First-principles data

| crystal | symmetry | method | VB1–VB2 splitting [eV] |
|---|---|---|---|
| monoclinic BaAs2O6 | C2/c | r2SCAN | 0.28 |
| orthorhombic Ba2ScAlS5 | Cmc21 | r2SCAN+rVV10 | 0.00 |
| orthorhombic NaBeB3O6 | Pna21 | r2SCAN | 0.00 |
| rhombohedral CsTl2YF6 | R-3 | r2SCAN | 0.24 |
| monoclinic C10H8Br2N2Pd | C2/c | r2SCAN+rVV10 | 0.06 |
| monoclinic Mg2Si5N8 | Cc | r2SCAN | 0.00 |
| orthorhombic Li2ZnPdF8 | Cmmm | r2SCAN | 0.67 |
| monoclinic Bi2Se3 | P21/m | r2SCAN+rVV10 | 0.00 |
| monoclinic PbAcO2F | P21/m | r2SCAN | 1.00 |
| MoTeS | R3m | r2SCAN+rVV10 | 1.44 |
| monoclinic Hg2Sb3Br | C2/c | r2SCAN+rVV10 | 0.10 |
| triclinic SbPO2F6 | P-1 | r2SCAN+rVV10 | 0.30 |
| Fr2TlF3 | Cmcm | r2SCAN | 1.08 |
| hexagonal NaLa2(CO3)3F | P-6m2 | r2SCAN | 1.09 |
| tetragonal RbLi2AsSe4 | I-42m | r2SCAN+rVV10 | 0.04 |
| triclinic C24H40N2Si2 | P-1 | r2SCAN+rVV10 | 0.01 |
| monoclinic C12H12O6P2 | P21/c | r2SCAN+rVV10 | 0.12 |
| monoclinic C16H21NO2 | P21 | r2SCAN+rVV10 | 0.00 |
| orthorhombic CsRbInBr3 | Cmmm | r2SCAN+rVV10 | 1.75 |
| trigonal AgMgIrF6 | P-31c | r2SCAN | 0.00 |
| triclinic C36H38 | P-1 | r2SCAN+rVV10 | 0.75 |
| Na3AlSe3 | P21/c | r2SCAN+rVV10 | 0.00 |
| triclinic K6U2Mo4O21 | P-1 | r2SCAN | 0.12 |
| orthorhombic Ba2ZnBi2 | Cmc21 | r2SCAN+rVV10 | 0.11 |